Simulation summary

[r2SCAN+rVV10] adsorbate-free Ru (0001) facet, C atom (bonded to 2 H, C and Ru; one of 2 alike) of intact adsorbed tricarbonyl(2,3-dimethylbutadiene)ruthenium, surface coverage 0.99 nm⁻² (remark: at best metastable, as a reacted form is lower): length of the shortest carbon–hydrogen bond = 1.08 Å, max. C-H bond distance = 1.09 Å, bond length d(C-C) = 1.43 Å, C–Ru bond length = 2.21 Å, height z (z = 0 at the top heavy atom of the adsorbate-free surface) = 4.0 Å
[r2SCAN+rVV10] gaseous (3-aminopropyl)triethoxysilane (APTES), C atom (bonded to 2 H and 2 C), isolated-molecule calculation: length of the shortest carbon–hydrogen bond = 1.09 Å, max. C-H bond distance = 1.10 Å, minimum bond distance r_min(C–C) = 1.52 Å, longest C–C bond length = 1.53 Å
[r2SCAN+rVV10] (111) facet of In2O3 in the bixbyite structure, hydroxylated to 3.4 bridging OH per nm², C atom (in C2H5S; bonded to 2 H, C and S) of reacted EtSH (split into C2H5S (on In) and H (on O)), surface coverage 0.56 nm⁻² (remark: other products may be lower): length of the shortest carbon–hydrogen bond = 1.09 Å, max. C-H bond distance = 1.10 Å, bond length d(C-C) = 1.52 Å, C–S bond length = 1.84 Å, height z (z = 0 at the top heavy atom of the adsorbate-free surface) = 1.1 Å
[r2SCAN+rVV10] gaseous (dimethylamino)trimethylsilane (SiMe3(NMe2)), C atom (bonded to 3 H and N; one of 2 alike), isolated-molecule calculation: length of the shortest carbon–hydrogen bond = 1.09 Å, max. C-H bond distance = 1.10 Å, C–N bond length = 1.45 Å
[r2SCAN+rVV10] gaseous bis(diethylamino)silane (SiH2(NEt2)2), C atom (bonded to 2 H, N and C; one of 4 alike), isolated-molecule calculation: length of the shortest carbon–hydrogen bond = 1.09 Å, max. C-H bond distance = 1.10 Å, C–N bond length = 1.45 Å, bond length d(C-C) = 1.53 Å
[r2SCAN+rVV10] (100)-oriented Si0.5Ge0.5 in the 2×1 dimer reconstruction with one chemisorbed H at every dimer atom, C atom (in C4H12HfO4; bonded to 3 H and O; C-O 1.40 Å; one of 3 alike) of reacted Hf(OMe)4 (inserted into a surface Ge-Si bond), surface coverage 0.82 nm⁻² (remark: one random arrangement of the alloy; other products may be lower): length of the shortest carbon–hydrogen bond = 1.09 Å, max. C-H bond distance = 1.10 Å, height z (z = 0 at the top heavy atom of the adsorbate-free surface) = 3.0 Å
[r2SCAN+rVV10] (101) surface of α-cristobalite SiO2 with a single-silanol density of 4.9 nm⁻², C atom (in C6H18N3Si; bonded to 3 H and N; one of 6 alike) of the adsorbed product of the step O-H* + SiH(NMe2)3 → O-Si(NMe2)3* + H2, surface coverage 0.61 nm⁻² (remark: the product may have lower forms): length of the shortest carbon–hydrogen bond = 1.09 Å, max. C-H bond distance = 1.10 Å, C–N bond length = 1.45 Å, height z (z = 0 at the top heavy atom of the adsorbate-free surface) = 2.6 Å
[r2SCAN+rVV10] adsorbate-free Ir (111) facet, C atom (bonded to 3 H and Si; one of 2 alike) of intact adsorbed SiMe2(NMe2)2, surface coverage 0.98 nm⁻²: length of the shortest carbon–hydrogen bond = 1.09 Å, max. C-H bond distance = 1.10 Å, C–Si bond length = 1.85 Å, height z (z = 0 at the top heavy atom of the adsorbate-free surface) = 3.3 Å
[r2SCAN+rVV10] (OH + H)/Si(100)-(2×1) (one pair per dimer, all OH on one side of the row), C atom (bonded to 3 H and N; one of 8 alike) of intact adsorbed Zr(NMe2)4, surface coverage 0.85 nm⁻² (remark: at best metastable, as a reacted form is lower): length of the shortest carbon–hydrogen bond = 1.09 Å, max. C-H bond distance = 1.10 Å, C–N bond length = 1.46 Å, height z (z = 0 at the top heavy atom of the adsorbate-free surface) = 0.9 Å
[r2SCAN+rVV10] adsorbate-free Rh (111) facet, C atom (bonded to 3 H and N; one of 3 alike) of intact adsorbed NMe3, surface coverage 1.01 nm⁻²: length of the shortest carbon–hydrogen bond = 1.09 Å, max. C-H bond distance = 1.10 Å, C–N bond length = 1.48 Å, height z (z = 0 at the top heavy atom of the adsorbate-free surface) = 2.9 Å
[r2SCAN+rVV10] hydroxylated monoclinic ZrO2 (-111) facet with 4.5 μ-OH groups per nm², C atom (in C7H11HfN; bonded to 3 H and N; one of 2 alike) of the adsorbed product of the step O-H* + O-Hf(C5H5)(NMe2)2* → (O)2Hf(C5H5)(NMe2)* + HNMe2 (earlier: HfCp(NMe2)3 binds at O-H and loses NMe2 as HNMe2), surface coverage 0.75 nm⁻² (remark: the product may have lower forms): length of the shortest carbon–hydrogen bond = 1.09 Å, max. C-H bond distance = 1.10 Å, C–N bond length = 1.47 Å, height z (z = 0 at the top heavy atom of the adsorbate-free surface) = 2.2 Å
[r2SCAN+rVV10] clean α-Al2O3(0001), C atom (bonded to 3 H and Ga; C-Ga 1.98 Å) of intact adsorbed GaMe3, surface coverage 0.73 nm⁻² (remark: at best metastable, as a reacted form is lower): length of the shortest carbon–hydrogen bond = 1.09 Å, max. C-H bond distance = 1.10 Å, height z (z = 0 at the top heavy atom of the adsorbate-free surface) = 2.5 Å
[r2SCAN+rVV10] TiN(100) (clean surface), C atom (in C4H12NSi; bonded to 3 H and N; one of 2 alike) of the adsorbed product of the step SiMe2(NMe2)2 → SiMe2(NMe2)* + NMe2*, surface coverage 0.86 nm⁻² (remark: the product may have lower forms): length of the shortest carbon–hydrogen bond = 1.09 Å, max. C-H bond distance = 1.10 Å, C–N bond length = 1.47 Å, height z (z = 0 at the top heavy atom of the adsorbate-free surface) = 2.8 Å
[r2SCAN+rVV10] adsorbate-free Mo (110) facet, C atom (in C2H5; bonded to 3 H and C, and to Mo of the surface) of reacted AlEt3 (split into C4H10Al (on Mo) and C2H5 (on Mo)), surface coverage 0.89 nm⁻² (remark: other products may be lower): length of the shortest carbon–hydrogen bond = 1.09 Å, max. C-H bond distance = 1.15 Å, bond length d(C-C) = 1.52 Å, interatomic distance of the C-Mo bond (adsorbate to substrate) = 2.50 Å, height z (z = 0 at the top heavy atom of the adsorbate-free surface) = 2.6 Å
[r2SCAN+rVV10] gaseous bis(1-dimethylamino-2-methyl-2-propoxo)tin (Sn(dmamp)2), C atom (bonded to 3 H and N; one of 4 alike), isolated-molecule calculation: length of the shortest carbon–hydrogen bond = 1.08 Å, max. C-H bond distance = 1.10 Å, C–N bond length = 1.47 Å
[r2SCAN+rVV10] bare (0001) face of beta-Si3N4, C atom (in C3H8N; bonded to 2 H, N and C) of the adsorbed product of the step Hf(NEtMe)4 → Hf(NEtMe)3* + NEtMe*, surface coverage 0.67 nm⁻² (remark: the surface is metastable, as it has a lower form; the product may have lower forms): length of the shortest carbon–hydrogen bond = 1.09 Å, max. C-H bond distance = 1.11 Å, C–N bond length = 1.45 Å, bond length d(C-C) = 1.53 Å, height z (z = 0 at the top heavy atom of the adsorbate-free surface) = 1.9 Å
[r2SCAN+rVV10] gaseous bis(pentamethylcyclopentadienyl)strontium (Sr(C5Me5)2), C atom (bonded to 3 H and C; one of 10 alike), isolated-molecule calculation: length of the shortest carbon–hydrogen bond = 1.09 Å, max. C-H bond distance = 1.10 Å, bond length d(C-C) = 1.50 Å
[r2SCAN+rVV10] gaseous (tert-butylimido)tris(ethylmethylamido)tantalum (Ta(NtBu)(NEtMe)3), C atom (bonded to 3 H and N; one of 3 alike), isolated-molecule calculation: length of the shortest carbon–hydrogen bond = 1.09 Å, max. C-H bond distance = 1.10 Å, C–N bond length = 1.45 Å
[r2SCAN+rVV10] bare CoSi2(111), ending in a Si-Co-Si trilayer, C atom (in C2H5Zn; bonded to 3 H and C) of reacted ZnEt2 (split into C2H5Zn (on Co and Si) and C2H5 (on Si)), coverage 0.91 per nm² (remark: other products may be lower): length of the shortest carbon–hydrogen bond = 1.09 Å, max. C-H bond distance = 1.10 Å, bond length d(C-C) = 1.52 Å, height z (z = 0 at the top heavy atom of the adsorbate-free surface) = 3.6 Å
[r2SCAN+rVV10] gaseous acetic acid (AcOH), C atom (bonded to 3 H and C), isolated-molecule calculation: length of the shortest carbon–hydrogen bond = 1.08 Å, max. C-H bond distance = 1.09 Å, bond length d(C-C) = 1.50 Å
[r2SCAN+rVV10] clean C54 TiSi2(001) surface, C atom (bonded to 3 H and Si, and to Ti of the surface; one of 2 alike) of intact adsorbed SiMe3(NHSiMe3), surface coverage 0.64 nm⁻² (remark: the thin slab distorts; the surface is metastable, as it has a lower form; a bond of the surface opens): length of the shortest carbon–hydrogen bond = 1.09 Å, max. C-H bond distance = 1.10 Å, C–Si bond length = 1.89 Å, interatomic distance of the C-Ti bond (adsorbate to substrate) = 2.55 Å, height z (z = 0 at the top heavy atom of the adsorbate-free surface) = 2.6 Å
[r2SCAN+rVV10] hydroxylated monoclinic HfO2(-111), with 2.3 terminal OH and 2.3 bridging OH per nm², C atom (bonded to 2 H, C and Zn, and to Hf of the surface) of intact adsorbed ZnEt2, coverage 0.76 per nm²: length of the shortest carbon–hydrogen bond = 1.10 Å, max. C-H bond distance = 1.11 Å, bond length d(C-C) = 1.53 Å, C–Zn bond length = 2.07 Å, interatomic distance of the C-Hf bond (adsorbate to substrate) = 2.61 Å, height z (z = 0 at the top heavy atom of the adsorbate-free surface) = 1.0 Å
[r2SCAN+rVV10] adsorbate-free Cu (111) facet, C atom (bonded to 3 H and Al; one of 2 alike) of intact adsorbed AlHMe2, surface coverage 1.14 nm⁻²: length of the shortest carbon–hydrogen bond = 1.09 Å, max. C-H bond distance = 1.10 Å, C–Al bond length = 1.97 Å, height z (z = 0 at the top heavy atom of the adsorbate-free surface) = 3.1 Å
[r2SCAN+rVV10] 4H-SiC(0001) surface functionalized with one OH at each top-layer Si site, C atom (bonded to 3 H and O; one of 4 alike) of intact adsorbed Hf(OMe)4, surface coverage 1.02 nm⁻² (remark: an idealized termination): length of the shortest carbon–hydrogen bond = 1.09 Å, max. C-H bond distance = 1.10 Å, C–O bond length = 1.41 Å, height z (z = 0 at the top heavy atom of the adsorbate-free surface) = 3.0 Å